## InAl2P3 (I-4m2)
HSE06 results
calculated smallest valence-to-conduction band gap at the same k-point: 2.544 eV

## vacancy-ordered double perovskite Cs2SnCl6, +1.6% uniaxial strain along [001]
HSE06@PBE results
calculated smallest valence-to-conduction band gap at the same k-point: 3.957 eV
experiment: unstrained Cs2SnCl6 (vacancy-ordered double perovskite, Fm-3m): band gap = 3.9 eV

## antiperovskite Sr3NP (Pm-3m)
HSE06@PBE results
calculated smallest valence-to-conduction band gap at the same k-point: 1.510 eV

## BaSrHf2O6 (Cmmm)
GW (G0W0 from PBE) results
calculated smallest valence-to-conduction band gap at the same k-point: 5.379 eV